Compound  Theory  Remark  Φ_m,vac (separated metal slab) [eV]  Unrelaxed work of separation [J/m2]
Cu3Fe/ZrO2 stack  r2SCAN  a learned potential made the glass  4.26  1.25
Ir3Hf on amorphous Al2O3  r2SCAN  a learned potential made the glass  4.18  2.30
PdSn/Al2O3 stack  r2SCAN  a learned potential made the glass  4.36  0.347
Be3Hf/Al2O3 stack  r2SCAN  a learned potential made the glass  3.73  2.96